scalar-relativistic LDA gives an isolated neutral N–Te atom pair (lowest-energy state found, separate α and β spatial orbitals) (remark: unlike r2SCAN's) a number of unpaired electrons (n_α − n_β) at r = 0.4 Å of 1 and a number of unpaired electrons (n_α − n_β) at r = 1 Å of 1. harmonic transition-state theory on r2SCAN+rVV10//rev-vdW-DF2 gives MoOCl2* → MoOCl* + Cl* on the Si-terminated (10-11) surface of hexagonal MoSi2 (remark: the same calculation in rev-vdW-DF2 missed its lab check on barriers) a log₁₀ of the forward rate constant k_f (s⁻¹) at 200 °C of 4.3, a log₁₀ of the forward rate constant k_f (s⁻¹) at 300 °C of 5.8, a log₁₀ of the forward rate constant k_f (s⁻¹) at 400 °C of 6.8 and a log10 k_b (s⁻¹ per site, unit coverages) at 300 °C of 5.2. r2SCAN-D4//ωB97X-D3(BJ) predicts that the gas-phase dissociative electron attachment e⁻ + InBr3(OMe2) → InBr2(OMe2)⁻ + Br (remark: not checked against measurements) has a thermodynamic energy threshold E_thr at 0 K of 0.60 eV. RPBE + defect scattering theory predicts that an O interstitial in Cu3Al (Pmmn) (cell chosen so that a < b) (remark: not checked against measurements) has an average residual resistivity per at.% over crystal directions, dilute limit of 10.7 μΩ cm per at.%. transition-state theory on ωB97M-V//PBE0-D3(BJ) gives the gas-phase reaction Y(OMe)3 → YH(OMe)2 + HCHO (remark: not checked against measurements; the saddle lies below the separated products) a log10(k∞/s⁻¹) at 200 °C of -11.0, a log10(k∞/s⁻¹) at 300 °C of -5.9 and a log10(k∞/s⁻¹) at 400 °C of -2.4. HSE gives an O interstitial in 4H-silicon carbide (4H polytype, charge +1, spin 1/2, about Cs symmetry, nucleus: C with 4 Si at 1.87 to 1.90 Å, 3.01 Å from the atom with the most spin, mean of 2 alike) a smallest-magnitude principal value of the ¹³C hyperfine tensor of 12.7 MHz, a ¹³C hyperfine tensor eigenvalue with the second-largest absolute value of 13.0 MHz, a ¹³C hyperfine principal value A_zz (largest in magnitude) of 21.0 MHz and a core-polarization contribution to the ¹³C isotropic hyperfine coupling constant of -2.32 MHz. HSE06 on r2SCAN geometries gives an O atom (bonded to 1 In and 3 Zn; 2.98 Å from the defect) at an O vacancy (charge 0; the missing O was bonded to 1 In, 1 Ga and 1 Zn; nearest metals In at 1.7 Å, Zn at 2.0 Å, Ga at 2.1 Å, Zn at 2.8 Å and Ga at 3.1 Å) in InGaZnO4 (amorphous, quench rate = 3 K/ps) (remark: such values missed their lab check; a learned potential made the glass; it may ionize in a larger cell) an oxygen-17 quadrupolar coupling C_Q of -3.74 MHz. r2SCAN+rVV10 gives a short-circuited Al(001)/wurtzite Al0.67Sc0.33N(0001)/Al(001) capacitor (thickness 8 cation layers, zigzag-chain ordering of the minority cation, fcc-Al strained to the film's in-plane lattice, single domain, abrupt interfaces, P pointing from the first layer to the last) (remark: not checked against measurements; an electrode reconstructed) an out-of-plane polar displacement of cations relative to anions in cation layer 1 of 0.52 Å, an out-of-plane polar displacement of cations relative to anions in cation layer 2 of 0.53 Å, an out-of-plane polar displacement of cations relative to anions in cation layer 3 of 0.52 Å, an out-of-plane polar displacement of cations relative to anions in cation layer 4 of 0.52 Å, an out-of-plane polar displacement of cations relative to anions in cation layer 5 of 0.52 Å and an out-of-plane polar displacement of cations relative to anions in cation layer 6 of 0.52 Å. ωB97M-V without VV10//ωB97X-D3(BJ) predicts that gaseous AlH2(nPr) (name: dihydrido(propyl)aluminium) (remark: not checked against measurements) has a rotationally averaged electronic polarisability in the static limit of 10.1 Å^3. transition-state theory on HSE06-D3(BJ)//r2SCAN+rVV10 (no better than guessing on published processes) predicts that the initial uptake of bis(ethylcyclopentadienyl)ruthenium with no inhibitor on Cu2O(100) (native Cu oxide model, 5.6 bridging OH/nm²) vs. methylated a-SiO2 (SiOCH model, 2.8 Si-CH3/nm² and 1.4 OH/nm²) (under 10 Pa of precursor) (remark: r2SCAN+rVV10 missed its lab check on sticking probabilities; first steps on ideal surfaces, not a film's selectivity; one patch of a glass that a learned potential made; the limits are for a further step that takes 1 s or no time; the slab may have a lower form; this approach missed its lab check on selectivity; uptake on SiOCH may be too high; uptake on oxidised Cu may be too high) has a lower-bound estimate of the decadic logarithm of the uptake-rate ratio of oxidised Cu to SiOCH at 150 °C of 10.4 and an upper limit of log10 of the uptake rate on oxidised Cu over that on SiOCH at 150 °C of 22.8. transition-state theory on ωB97M(2)//PBE0-D3(BJ) gives the gas-phase reaction TiCpEt3 → TiCpHEt2 + C2H4 (remark: not checked against measurements) a log10(k∞/s⁻¹) at 200 °C of -1.6, a log10(k∞/s⁻¹) at 300 °C of 1.0 and a log10(k∞/s⁻¹) at 400 °C of 2.8. r2SCAN+rVV10 gives the CoSi2(110)/wz-AlN(0001)/CoSi2(110) stack in short circuit (8 cation planes thick, fluorite-type CoSi2 strained to fit the film, abrupt single-domain model, planes counted from the interface that the polarization points away from) (remark: not checked against measurements) a mean Bader charge per cation in cation plane 1 of 2.40 e, a mean Bader charge per cation in cation plane 2 of 2.40 e, a mean Bader charge per cation in cation plane 3 of 2.40 e, a mean Bader charge per cation in cation plane 4 of 2.40 e, a mean Bader charge per cation in cation plane 5 of 2.40 e and a mean Bader charge per cation in cation plane 6 of 2.40 e. r²SCAN gives O vacancy in the vicinity of the a-InGaZnO4/a-SiO2 interface (model no. 2) (mixed In/Si coordination (1 In, 1 Si), 1.8 Å inside a-SiO2 from interface 2) (remark: one site in one model; a metastable level in HSE06; the same calculation in HSE06 missed its lab check) an E_t − E_v (+1/0), a-InGaZnO4 of 1.48 eV. ωB97M-V//ωB97X-D3(BJ) gives gaseous B(SMe)3 (name: tris(methanethiolato)borane) a proportion of S 3p character in the vertically ionised molecular orbital of 93 %, a proportion of H 1s character in the vertically ionised molecular orbital of 5 % and a root-mean-square (RMS) radius of the orbital from which the electron is removed in vertical ionization of 2.1 Å. r²SCAN gives N-doped amorphous In-Ga-O (one N_O, In:Ga = 2:1) (O site originally coordinated by two Ga at 1.92 and 1.93 Å and two In at 2.12 and 2.17 Å) (remark: a learned potential made the glass; not checked against measurements, and a related check on crystals missed; a single hole may be bound too weakly; one site in one model) an effective Hubbard correlation energy U of the defect of 0.03 eV. CCSD(T)//ωB97X-D3(BJ) gives the gas-phase dissociation AlMe2(GeH3) → AlMe(GeH3) + CH3 (remark: not checked against measurements) a BDE(0 K) of 3.47 eV. r2SCAN molecular dynamics gives the recoil ejection of Si from the surface of rearranged amorphous Si3N4 with NH2 and NH groups (outward normal impulse on the silicon atom, bound to the surface via 4 nitrogen neighbors and recessed 3.29 Å from the highest atom, recoil energy 19.35 eV, one trajectory in a 1.16 nm² cell at 0 K) (remark: a learned potential made the glass) an atomic-sphere magnetic moment of the Si at t = 4.81 fs of 0.00 μB, an atomic-sphere magnetic moment of the Si at t = 10.4 fs of 0.23 μB, an atomic-sphere magnetic moment of the Si at t = 16.51 fs of 0.16 μB, an atomic-sphere magnetic moment of the Si at t = 21.97 fs of 0.02 μB, an atomic-sphere magnetic moment of the Si at t = 29.17 fs of 0.10 μB and an atomic-sphere magnetic moment of the Si at t = 37.57 fs of 0.27 μB. r2SCAN+rVV10 predicts that a freestanding (101)-oriented rutile GeO2 (P42/mnm) film 3 cation layers thick (pristine surface) (remark: this method missed its lab check; it may have no barrier to the lower form; only metastable) has a Δd_1,2/d_bulk (cation layers counted from the surface, average of both surfaces) of 0.9 %. r²SCAN gives iridium (Ir) (Fm-3m) ([110] compression with full transverse and shear relaxation) an Ir–Ir bond length (most elongated bond, 10% compressive strain) of 2.719 Å. r2SCAN ΔSCF on r2SCAN+rVV10 geometries predicts that a C atom (in C6H17HfN2; bonded to 3 H and N; 3.2 Å above the adsorbate-free surface's top heavy atom) of the adsorbed product of the step O-Hf(NEtMe)3* + H2 → O-HfH(NEtMe)2* + HNEtMe (earlier: Hf(NEtMe)4 binds at O-H and loses NEtMe as HNEtMe) on α-cristobalite SiO2(101) with 4.9 single silanols per nm² (coverage 0.61 per nm²) (remark: not checked against measurements; the product may have lower forms) has a C 1s core-level shift relative to C bonded to 3 H and one N in gas-phase Hf(NEtMe)4 of 0.45 eV, a C 1s BE shift due to initial-state effects, relative to C coordinated by 3 H and N in gas-phase TEMAH of 0.83 eV and a final-state term ΔE_final of the C 1s binding-energy shift from C with 3 H and one N as nearest neighbours in Hf(NEtMe)4 vapour of -0.38 eV. r²SCAN predicts that the Σ = 33 (441) STGB (misorientation axis [1-10]) in bcc molybdenum (remark: not checked against measurements) has a work of separation into two free surfaces of 4.45 J/m². HSE gives wurtzite AlN with Be on 4.17% of the cation sites and Sn on 4.17% of the cation sites (stress-free, one quasi-random Al44Be2Sn2N48 cell, single domain) (remark: not checked against measurements) an e33 of 1.52 C/m², an e31 of -0.59 C/m², an e15 of -0.31 C/m² and an effective thin-film piezoelectric coefficient e31,f of -1.03 C/m². PBE0-D3(BJ)//ωB97X-D3(BJ) gives the electron-impact fragmentation of GeCl2 gas into the cation GeCl⁺ and the atomic anion Cl⁻ (remark: not checked against measurements) a thermodynamic energy threshold E_thr at 0 K of 7.97 eV. ωB97M(2)//PBE0-D3(BJ) predicts that the gas-phase reaction Ir(hfac)3 + H2O → Ir(OH)(hfac)2 + Hhfac (hfac: hexafluoroacetylacetonato) (remark: not checked against measurements) has a reaction enthalpy change, ΔH_rxn (298 K) of 196.2 kJ mol⁻¹.